Computed values

Calculations on the gas-phase reaction SiMe3F → SiMe3 + F with a collision-limit estimate on ωB97M-V//PBE0-D3(BJ) (remark: not checked against measurements) yield an upper-bound log10 k(p→∞) at 200 °C, with k in s⁻¹ of -56.7, an upper-bound log10 k(p→∞) at 300 °C, with k in s⁻¹ of -43.7 and an upper-bound log10 k(p→∞) at 400 °C, with k in s⁻¹ of -34.7.

With a collision-limit estimate on CCSD(T)//PBE0-D3(BJ), we obtain for the gas-phase reaction InMe2(NHiPr) → InMe2 + NHiPr (remark: not checked against measurements) an upper-bound log10 k(p→∞) at 200 °C, with k in s⁻¹ of -13.2, an upper-bound log10 k(p→∞) at 300 °C, with k in s⁻¹ of -7.4 and an upper-bound log10 k(p→∞) at 400 °C, with k in s⁻¹ of -3.3.